| Crystal | Space group | System | Functional | Result |
|---|---|---|---|---|
| Ba3ZnS4 | R-3c, no. 167 | - | AM05 | orientationally averaged effective hole mass (harmonic average) 0.638 mₑ |
| Ta3V2CN4 | P3m1 | - | DFT (r2SCAN) | average volume per atom 10 A^3/atom |
| Sc2Cu2Al2InSn | Cmmm, no. 65 | (100)-plane biaxial strain: +2.25% | DFT (LDA) | calculated band gap E_g 0.0 eV |
| Ni | Fm-3m | +0.75% uniaxial strain along [111] | MACE-MPA-0 (machine-learned potential) | E_strain 0.637 meV/atom; σ (uniaxial, tension positive) 2.484 GPa |